Simulation summary

When Zn₃PtSr₂(201̄) in Cm, monoclinic is calculated with RPBE, the adsorption energy of C by RPBE is 3.32 eV.